First-principles data

We ran DFT (PBEsol) on a (010)-oriented surface of platinum digermanide (PtGe2) (space group Pnnm, no. 58) (15.5 Å thick layer) and found that its surface energy is 1.3 J/m². We ran PET-MAD-S 1.6+D3(BJ) (machine-learned potential) on the (010) surface of Ga2AlAsSb2 (space group Imm2) (6.4 Å film) and found that its surface energy is 0.8 J/m². We ran MACE-MPA-0 (machine-learned potential) on In3GaTe4 (space group I422, no. 97) and found that its formation energy is -0.3 eV per atom. We ran r2SCAN meta-GGA on the (010) surface of CdSb (space group Pbca) (12.2 Å film) and found that its electron affinity is 3.9 eV.